First-principles data

aqueous-phase [Co(N$_2$H$_4$)(H$_2$O)$_5$]2+, octahedral, quartet, ligand bound by 1 amine N; ligand, in any protonation state: hydrazine
functional: ωB97M-V/SMD//B3LYP-D4 with no outer waters
Co-N(amine) bond order (Wiberg): 0.21
WBI_min(Co–OH2): 0.15
highest WBI among the Co–H2O bonds: 0.16